Calculated properties

We ran r2SCAN+rVV10 on a free-standing (001)-cut slab of Pbca TiO₂ (brookite) containing 5 layers of metal atoms (indices based on a 9.2 × 5.4 × 5.1 Å unit cell, bare surfaces) (remark: not checked against measurements; these methods wrongly put other TiO2 phases below rutile) and found that its energy relative to the bulk rutile (P42/mnm) phase is 421.7 meV per cation and its energy of the crystal that it was cut from relative to the bulk rutile (P42/mnm) phase is -15.8 meV per cation.